First-principles data

compound	symmetry	case	method	remark	WF [eV]
Y2CuGa(110) slab	#225	12.3 Å thin film	DFT-HSE06	-	3.54
Po	R-3m	(10-10) surface, 12.4 Å film	DFT-HSE06	doubtful	4.26
Mg3Y3CuSi2(10-10) slab	#189	18.5 Å thin film	SOGGA	-	2.98
CrP2	-	(100) film, about 7 Å thick, with Mo for the outermost Cr	WC	-	4.57